{"compound": "Ga(NMe2)3 adsorbed on bare Cu(111)", "system": "coverage 0.67 per nm², intact", "method": "vdW-DF2", "remark": "the same calculation in r2SCAN+rVV10 missed its lab check; counts from the monomer, though the vapour can be largely dimers", "binding energy to the surface (negative if bound) [eV]": -1.10}
{"compound": "RuCpEt(CO)2 adsorbed on Si0.5Ge0.5(100)-(2×1), with one H on each dimer atom", "system": "coverage 0.82 per nm², intact", "method": "RPBE-D3//r2SCAN+rVV10", "remark": "not checked against measurements; one random arrangement of the alloy", "binding energy to the surface (negative if bound) [eV]": -0.49}
{"compound": "SiH3Cl on amorphous SiO2 with 4.1 OH/nm²", "system": "intact molecule, surface coverage 0.69 nm^-2", "method": "r2SCAN+rVV10", "remark": "this method missed its lab check; one small patch, and a learned potential made the glass; the surface is metastable, as it has a lower form", "binding energy to the surface (negative if bound) [eV]": -0.55}
{"compound": "InMe3 adsorbed on hydroxylated monoclinic HfO2(-111), with 2.3 terminal OH and 2.3 bridging OH per nm²", "system": "intact molecule, surface coverage 0.76 nm^-2", "method": "ωB97M-V//r2SCAN+rVV10", "remark": "not checked against measurements", "binding energy to the surface (negative if bound) [eV]": -1.43}
{"compound": "H2O on hydroxylated α-Al2O3 (0001) with 5.1 on-top OH and 5.1 bridging OH groups per nm²", "system": "intact molecule, surface coverage 0.73 nm^-2", "method": "ωB97M-V//r2SCAN+rVV10", "remark": "not checked against measurements", "binding energy to the surface (negative if bound) [eV]": -0.93}
{"compound": "AlMe3 adsorbed on Si(100)-(2×1), with one F on each dimer atom", "system": "coverage 0.85 per nm², intact", "method": "rev-vdW-DF2//r2SCAN+rVV10", "remark": "not checked against measurements; counts from the monomer, though the vapour can be largely dimers; at best metastable, as a reacted form is lower in r2SCAN+rVV10", "binding energy to the surface (negative if bound) [eV]": -0.47}
{"compound": "AlEt3 adsorbed on Ru(0001), with a full layer of H in fcc hollows", "system": "intact molecule, surface coverage 0.99 nm^-2", "method": "rev-vdW-DF2", "remark": "not checked against measurements; counts from the monomer, though the vapour can be largely dimers", "binding energy to the surface (negative if bound) [eV]": -0.75}
{"compound": "atomic F on O-precovered Mo(110) (6.2 O/nm²)", "system": "supercell area of 1.12 nm²", "method": "rev-vdW-DF2", "remark": "this method missed its lab check on clean surfaces", "ΔE_ads (negative for stable adsorption) [eV]": -5.19, "ΔΔE_ads vs. clean surface (positive = weaker binding) [eV]": -0.01}
{"compound": "HCl on Al-terminated γ-TiAl(110)", "method": "optB88-vdW//rev-vdW-DF2", "remark": "the same calculation in rev-vdW-DF2 missed its lab check", "ΔE_ads (negative for stable adsorption) [eV]": -0.27}
{"compound": "phenol adsorbed on a free monolayer of MoS2", "system": "coverage 0.72 per nm², intact", "method": "RPBE-D3//r2SCAN+rVV10", "remark": "not checked against measurements", "binding energy to the surface (negative if bound) [eV]": -0.60}
{"compound": "Cu(acac)2 adsorbed on Al-terminated θ-CuAl2(001) precovered with 5.5 CH3 per nm²", "system": "1.83 nm² cell, acac: acetylacetonate", "method": "optB88-vdW//rev-vdW-DF2", "remark": "the same calculation in rev-vdW-DF2 missed its lab check on clean surfaces; a bond is so stretched that an adsorbate may be little more than its pieces; the layer rearranges into a higher form than its reference, and a lower one may exist", "ΔE_ads (negative for stable adsorption) [eV]": -3.71}
{"compound": "SiMe3(NMe2) adsorbed on Co(0001), with a full layer of H in fcc hollows", "system": "intact molecule, surface coverage 1.19 nm^-2", "method": "rev-vdW-DF2", "remark": "not checked against measurements", "binding energy to the surface (negative if bound) [eV]": -0.59}
{"compound": "NH3* on Cl-precovered Rh(111), 4.0 Cl nm⁻²", "system": "supercell area of 1.01 nm²", "method": "rev-vdW-DF2", "remark": "this method missed its lab check on clean surfaces", "ΔE_ads (negative for stable adsorption) [eV]": -1.16, "ΔΔE_ads vs. clean surface (positive = weaker binding) [eV]": -0.02}
{"compound": "SiH4 on GaN(0001) carrying Cl at a 3:4 ratio to the top Ga atoms", "system": "intact molecule, surface coverage 0.95 nm^-2", "method": "RPBE-D3//r2SCAN+rVV10", "remark": "not checked against measurements; the slab has an unscreened polarization field", "binding energy to the surface (negative if bound) [eV]": -0.15}
{"compound": "MoF6 on F- and NH-terminated β-Si3N4(0001) (6.0 and 6.0 per nm², respectively)", "system": "intact molecule, surface coverage 0.67 nm^-2", "method": "HSE06-D3//r2SCAN+rVV10", "remark": "not checked against measurements; the gap nearly closes, so it's sensitive to the cell and method", "binding energy to the surface (negative if bound) [eV]": -0.38}
{"compound": "ethanethiol on the clean Ni(111) surface", "system": "intact molecule, surface coverage 1.20 nm^-2", "method": "vdW-DF2", "remark": "the same calculation in r2SCAN+rVV10 missed its lab check; at best metastable, as a reacted form is lower in r2SCAN+rVV10", "binding energy to the surface (negative if bound) [eV]": -0.75}